Calculated properties

* post-reaction complex in the gas-phase reaction of WF6 with Si(OH)(OSiH3)3 to give W(OH)F5 and SiF(OSiH3)3, singlet; second reactant: a molecular model of a lone silanol; surface modeled: silica: ωB97X-D3(BJ) distance between the Si and F atoms that become bonded in the reaction 1.59 Å, Mayer bond order for the silicon–fluorine bond established in the course of the reaction 1.22
* the gas-phase protolysis SiF4 + CH3CH(CH3)OH → SiF3OCH(CH3)2 + HF: ωB97X-D3(BJ) d(Si-F) for the reacting bond of reactant 1 1.57 Å, first-reactant Mayer bond order for the Si–F bond that undergoes reaction 1.20, Hirshfeld partial charge on the Si atom of the first reactant 0.69 e, H–O interatomic distance for the bond undergoing reaction in the second reactant 0.96 Å, H–O Mayer bond order in the second reactant (reacting bond) 0.98